{"compound": "α-cristobalite SiO2(101) with 4.9 single silanols per nm²", "system": "C atom (in C2H6GaO; bonded to 2 H, C and Ga) of the adsorbed product of the step O-GaEt2* + H2O → O-GaEt(OH)* + C2H6 (earlier: GaEt3 binds at O-H and loses Et as C2H6), coverage 0.61 per nm²", "method": "PBEsol ΔSCF on r2SCAN+rVV10 geometries", "remark": "its lab check passed, but had no case like this; the product may have lower forms", "C 1s core ionization energy (relative to the vacuum level of the surface with no adsorbate, calibrated using one experimental peak) [eV]": 290.08}
{"compound": "bare Ir(111)", "system": "C atom (in C9H15Pt; bonded to 3 C and Pt) of the adsorbed product of the step Pt(MeCp)Me3 → C9H15Pt* + H* (Pt(MeCp)Me3 dissociates at a C-H bond of the ring's methyl), coverage 0.98 per nm²", "method": "PBEsol ΔSCF on r2SCAN+rVV10 geometries", "remark": "its lab check passed, but had no case like this; the product may have lower forms", "C 1s XPS peak position on a Fermi-referenced binding-energy scale calibrated with one measured line [eV]": 285.14}